wurtzite AlN in P63mc, C on N's site next to interstitial H, charge -1, spin 1/2, about Cs symmetry, nucleus: N with 4 Al at 1.87 to 1.90 Å, 2.62 Å from the atom with the most spin; DFT-HSE06 (remark: this charge is never the stable one); isotropic part of the nitrogen-14 hyperfine tensor 8.16 MHz; ¹⁴N anisotropic hyperfine constant b (A∥ = a + 2b) 1.61 MHz; ¹⁴N nuclear quadrupole coupling constant 0.10 MHz; quadrupole asymmetry parameter 0.47; site spin magnetisation (Voronoi-cell integration) 0.031 electrons; s-projected spin magnetization within the atom's PAW sphere 0.003 electrons
2H-molybdenum disulfide, tungsten in an interstitial position, best-case growth conditions for incorporation, μ_W = 0 eV with the elemental standard state as zero; r2SCAN+rVV10 with HSE06 band edges (remark: a lower state may be missing; the defect may not keep this charge in a larger cell; not checked against measurements); defect formation energy of the -3 charge state for EF at the valence band edge 9.34 eV; defect formation energy of the -4 charge state for EF at the valence band edge 11.17 eV